First-principles data

At the DFT (r2SCAN) level, Fe5Al6 (Immm) shows a maximum atomic magnetic moment μ_max of 2.47 Bohr magnetons, a magnetic polarization J of 0.00 T, a Fermi-level spin polarization magnitude of 0.00 % and a magnetic energy difference ΔE = E_other − EFM (lowest-energy other order) of -17.2 meV per magnetic atom.
According to DFT (r2SCAN), the (111) surface of Zr2MoIn (Fm-3m) has a surface energy per unit area of 1.91 J/m2.
At the PBEsol+DMFT at 600 K with a fixed double counting, paramagnetic level, Hf2Mo2C3 (C2/m) shows a DMFT-calculated electronic gap of the paramagnet of 0.0 eV, a DMFT mass enhancement of 1.09, a Sommerfeld coefficient γ per formula unit from DMFT of 7.5 mJ/(mol K²), a DMFT instantaneous local magnetic moment of 1.741 Bohr magnetons and a DMFT persistent local moment of 0.11 Bohr magnetons.
At the DFT (HSE06) level, CdNi2O4 (I4_1/amd) shows a bandgap of the HSE06 calculation used as input to G0W0 of 1.58 eV.
At the DFT (r2SCAN) level, ordered ZnSe0.5S0.5 (I-42d) shows a magnetization M of 0.00 Bohr magnetons per atom.
At the DFT (r2SCAN) level, the (110) surface of C15 HfCo2 (Fd-3m) shows a surface energy per unit area of 2.63 J/m2.
At the DFT (r2SCAN) level, monoclinic CuMnO2 shows a density of 5.46 g/cm^3, an energy above the lowest-energy combination of other phases of -3 meV/atom and an E_coh of 4.72 eV/atom. As measured, it has a density of 5.3 g/cm³ (crednerite).
At the DFT (r2SCAN) level, LiBF4 (P3_121) shows a modulus of rigidity of 6 GPa and an elastic modulus of 16 GPa.
At the hybrid DFT (HSE06) level, glaserite-type Rb3NaRu2O8 shows a HSE06 band gap reduction on ferromagnetic spin alignment of 0.17 eV and a HSE06 electronic gap with all magnetic moments aligned parallel of 2.44 eV.
At the DFT (r2SCAN) level, the (210) surface of CsCl-type RuAl shows a surface energy per unit area of 2.69 J/m2.
At the DFT (r2SCAN) level, the (114) surface of Ta5GeB2 (I4/mcm) shows a surface energy per unit area of 2.99 J/m2.
According to DFT (r2SCAN), V2C (P-3m1) has a modulus of rigidity of 98 GPa and an elastic modulus of 258 GPa.
At the the RPA on formation and cohesion (on r²SCAN's orbitals) level, alpha-quartz-type AlPO4 shows a formation energy in the random phase approximation of -2.87 eV/atom and a RPA cohesive energy of 5.60 eV/atom. Experimentally, it has a formation enthalpy of -1734 kJ/mol (hexagonal, 298.15 K).
At the hybrid DFT (HSE06) level, CuCd2GaTe4 (I-42m) shows a calculated energy band gap of 1.32 eV.
At the GW (G0W0 from HSE06) level, Rb2LiVS4 (Fddd) shows a calculated energy band gap of 3.47 eV.
At the DFT (r2SCAN) level, the (100) surface of Zr3TiO8 (I-42m) shows a surface energy per unit area of 1.51 J/m2.